Computed values

With PBEsol, we obtain for delafossite copper gallium oxide (space group R-3m) (remark: doubtful) a hole effective mass mh* harmonically averaged over directions of 1.559 m_e.